Calculated properties

compound	symmetry	case	theory	remark	result
OsAl	Pm-3m	vacancy-assisted Pd migration, Os-site species + V_Os pair, chemical-potential range cut off by elemental precipitation or spontaneous vacancies, stability against other compounds not imposed	PBEsol on r2SCAN geometries	the same calculation in r2SCAN missed its lab check; an upper bound; diffusion in real samples may be far faster	activation energy of diffusion with equilibrium vacancies (Os-rich) 4.33 eV; activation energy of diffusion with equilibrium vacancies (Al-rich) 3.62 eV
Ta2N	P-31m	Ir migration by the vacancy mechanism, on Ta's site, paired with a vacancy of Ta, rich limits set by the pure elements or spontaneous vacancies, ignoring other compounds	optB86b-vdW on r2SCAN geometries	the same calculation in r2SCAN missed its lab check; diffusion in real samples may be far faster	activation energy of diffusion with equilibrium vacancies (Ta-rich) 5.39 eV; activation energy of diffusion with equilibrium vacancies (N-rich) 3.84 eV
rhodium silicide	Pnma	vacancy-assisted La migration, substitutional on the Si site, paired with a Si vacancy, b < a < c setting, chemical potentials limited by the elemental phases or spontaneous vacancy formation, competing compounds neglected	PBEsol on r2SCAN geometries	the same calculation in r2SCAN missed its lab check; may not be converged with the cell's size; diffusion in real samples may be far faster	activation energy of diffusion with equilibrium vacancies (Rh-rich) 1.76 eV; activation energy of diffusion with equilibrium vacancies (Si-rich) 3.53 eV
NbN	P-6m2	Pt migration by the vacancy mechanism, on Nb's site, paired with a vacancy of Nb, rich limits set by the pure elements or spontaneous vacancies, ignoring other compounds	optB86b-vdW on r2SCAN geometries	the same calculation in r2SCAN missed its lab check; diffusion in real samples may be far faster	activation energy of diffusion with equilibrium vacancies (Nb-rich) 5.92 eV; activation energy of diffusion with equilibrium vacancies (N-rich) 3.25 eV
ruthenium monosilicide	Pm-3m	vacancy-assisted Y migration, Ru-site species + V_Ru pair, chemical-potential range cut off by elemental precipitation or spontaneous vacancies, stability against other compounds not imposed	optB86b-vdW on r2SCAN geometries	the same calculation in r2SCAN missed its lab check; may not be converged with the cell's size; an upper bound; diffusion in real samples may be far faster	activation energy of diffusion with equilibrium vacancies (Ru-rich) 3.93 eV; activation energy of diffusion with equilibrium vacancies (Si-rich) 3.33 eV
zirconium carbide	Fm-3m	vacancy-assisted Pt migration, C-site species + V_C pair, chemical-potential range cut off by elemental precipitation or spontaneous vacancies, stability against other compounds not imposed	RPBE on r2SCAN geometries	the same calculation in r2SCAN missed its lab check; diffusion in real samples may be far faster	activation energy of diffusion with equilibrium vacancies (Zr-rich) 2.92 eV; activation energy of diffusion with equilibrium vacancies (C-rich) 3.79 eV
Ni2Al3	P-3m1	vacancy-assisted Mg migration, Mg_Ni + V_Ni start, lowest-energy pair with Mg on the Al site, rich limits from the elemental phases or spontaneous vacancy formation, competing phases ignored	PBEsol on r2SCAN geometries	the same calculation in r2SCAN missed its lab check; an upper bound; diffusion in real samples may be far faster	activation energy of diffusion with equilibrium vacancies (Ni-rich) 3.93 eV; activation energy of diffusion with equilibrium vacancies (Al-rich) 2.38 eV
tantalum nitride	P-62m	vacancy-assisted Si migration, Ta-site species + V_Ta pair, chemical-potential range cut off by elemental precipitation or spontaneous vacancies, stability against other compounds not imposed	RPBE on r2SCAN geometries	the same calculation in r2SCAN missed its lab check; may not be converged with the cell's size; diffusion in real samples may be far faster	activation energy of diffusion with equilibrium vacancies (Ta-rich) 6.16 eV; activation energy of diffusion with equilibrium vacancies (N-rich) 4.19 eV
ZrN	Fm-3m	Fe migration by the vacancy mechanism, on Zr's site, paired with a vacancy of Zr, rich limits set by the pure elements or spontaneous vacancies, ignoring other compounds	RPBE on r2SCAN geometries	the same calculation in r2SCAN missed its lab check; diffusion in real samples may be far faster	activation energy of diffusion with equilibrium vacancies (Zr-rich) 4.60 eV; activation energy of diffusion with equilibrium vacancies (N-rich) 2.63 eV
TiC	Fm-3m	Bi migration by the vacancy mechanism, on C's site, paired with a vacancy of C, rich limits set by the pure elements or spontaneous vacancies, ignoring other compounds	RPBE on r2SCAN geometries	the same calculation in r2SCAN missed its lab check; diffusion in real samples may be far faster	activation energy of diffusion with equilibrium vacancies (Ti-rich) 2.72 eV; activation energy of diffusion with equilibrium vacancies (C-rich) 3.22 eV
TiN	Fm-3m	Bi migration by the vacancy mechanism, on Ti's site, paired with a vacancy of Ti, rich limits set by the pure elements or spontaneous vacancies, ignoring other compounds	r2SCAN	this method missed its lab check; diffusion in real samples may be far faster	activation energy of diffusion with equilibrium vacancies (Ti-rich) 5.32 eV; activation energy of diffusion with equilibrium vacancies (N-rich) 3.11 eV
tantalum	Im-3m	vacancy-assisted La migration, substituting for Ta, as a complex with a vacant Ta site	PBEsol on r2SCAN geometries	the same calculation in r2SCAN missed its lab check on differences between solutes	activation energy of diffusion with equilibrium vacancies 3.40 eV; activation energy of diffusion at a fixed vacancy concentration 0.13 eV
Mo3Al	Pm-3n	vacancy-assisted Sn migration, Mo-site species + V_Mo pair, chemical-potential range cut off by elemental precipitation or spontaneous vacancies, stability against other compounds not imposed	RPBE on r2SCAN geometries	the same calculation in r2SCAN missed its lab check; an upper bound; diffusion in real samples may be far faster	activation energy of diffusion with equilibrium vacancies (Mo-rich) 5.33 eV; activation energy of diffusion with equilibrium vacancies (Al-rich) 5.03 eV
niobium trialuminide	I4/mmm	vacancy-assisted Na migration, Al-site species + V_Al pair, chemical-potential range cut off by elemental precipitation or spontaneous vacancies, stability against other compounds not imposed	PBEsol on r2SCAN geometries	the same calculation in r2SCAN missed its lab check; an upper bound; diffusion in real samples may be far faster	activation energy of diffusion with equilibrium vacancies (Nb-rich) 3.03 eV; activation energy of diffusion with equilibrium vacancies (Al-rich) 3.59 eV
iridium monosilicide	Pnma	vacancy-assisted Os migration, substitutional on the Ir site, paired with an Ir vacancy, b < a < c setting, chemical potentials limited by the elemental phases or spontaneous vacancy formation, competing compounds neglected	optB86b-vdW on r2SCAN geometries	the same calculation in r2SCAN missed its lab check; an upper bound; diffusion in real samples may be far faster	activation energy of diffusion with equilibrium vacancies (Ir-rich) 4.41 eV; activation energy of diffusion with equilibrium vacancies (Si-rich) 3.11 eV
trinickel silicide	Pm-3m	vacancy-assisted Cr migration, Ni-site species + V_Ni pair, chemical-potential range cut off by elemental precipitation or spontaneous vacancies, stability against other compounds not imposed	RPBE on r2SCAN geometries	the same calculation in r2SCAN missed its lab check; an upper bound; diffusion in real samples may be far faster	activation energy of diffusion with equilibrium vacancies (Ni-rich) 2.28 eV; activation energy of diffusion with equilibrium vacancies (Si-rich) 1.72 eV
titanium trialuminide	I4/mmm	vacancy-assisted K migration, Al-site species + V_Al pair, chemical-potential range cut off by elemental precipitation or spontaneous vacancies, stability against other compounds not imposed	optB86b-vdW on r2SCAN geometries	the same calculation in r2SCAN missed its lab check; diffusion in real samples may be far faster	activation energy of diffusion with equilibrium vacancies (Ti-rich) 2.61 eV; activation energy of diffusion with equilibrium vacancies (Al-rich) 3.15 eV
Nb4N3	I4/mmm	vacancy-assisted Ge migration, Nb-site species + V_Nb pair, chemical-potential range cut off by elemental precipitation or spontaneous vacancies, stability against other compounds not imposed	PBEsol on r2SCAN geometries	the same calculation in r2SCAN missed its lab check; diffusion in real samples may be far faster	activation energy of diffusion with equilibrium vacancies (Nb-rich) 5.28 eV; activation energy of diffusion with equilibrium vacancies (N-rich) 3.25 eV
hafnium	P63/mmc	vacancy-assisted Ga migration, substituting for Hf, as a complex with a vacant Hf site	PBEsol on r2SCAN geometries	the same calculation in r2SCAN missed its lab check on differences between solutes	activation energy of diffusion with equilibrium vacancies 3.14 eV; activation energy of diffusion at a fixed vacancy concentration 0.78 eV
titanium monosilicide	Pnma	vacancy-assisted Sb migration, Si-site substitution plus Si vacancy, b < c < a cell convention, element-rich limits at the elemental phases or spontaneous vacancy onset, ignoring other compounds	r2SCAN	this method missed its lab check; diffusion in real samples may be far faster	activation energy of diffusion with equilibrium vacancies (Ti-rich) 4.06 eV; activation energy of diffusion with equilibrium vacancies (Si-rich) 5.67 eV
RuTi	Pm-3m	vacancy-assisted Rh migration, Ru-site species + V_Ru pair, chemical-potential range cut off by elemental precipitation or spontaneous vacancies, stability against other compounds not imposed	RPBE on r2SCAN geometries	the same calculation in r2SCAN missed its lab check; an upper bound; diffusion in real samples may be far faster	activation energy of diffusion with equilibrium vacancies (Ru-rich) 6.34 eV; activation energy of diffusion with equilibrium vacancies (Ti-rich) 4.86 eV
NiSi2	Fm-3m	Ir migration by the vacancy mechanism, on Ni's site, paired with a vacancy of Ni, rich limits set by the pure elements or spontaneous vacancies, ignoring other compounds	r2SCAN	this method missed its lab check; an upper bound; diffusion in real samples may be far faster	activation energy of diffusion with equilibrium vacancies (Ni-rich) 6.59 eV; activation energy of diffusion with equilibrium vacancies (Si-rich) 6.26 eV
Mo3Si	Pm-3n	Be migration by the vacancy mechanism, on Mo's site, paired with a vacancy of Mo, rich limits set by the pure elements or spontaneous vacancies, ignoring other compounds	PBEsol on r2SCAN geometries	the same calculation in r2SCAN missed its lab check; an upper bound; diffusion in real samples may be far faster	activation energy of diffusion with equilibrium vacancies (Mo-rich) 3.77 eV; activation energy of diffusion with equilibrium vacancies (Si-rich) 3.28 eV
rhodium aluminide	Pm-3m	vacancy-assisted Au migration, Rh-site species + V_Rh pair, chemical-potential range cut off by elemental precipitation or spontaneous vacancies, stability against other compounds not imposed	optB86b-vdW on r2SCAN geometries	the same calculation in r2SCAN missed its lab check; an upper bound; diffusion in real samples may be far faster	activation energy of diffusion with equilibrium vacancies (Rh-rich) 4.75 eV; activation energy of diffusion with equilibrium vacancies (Al-rich) 3.02 eV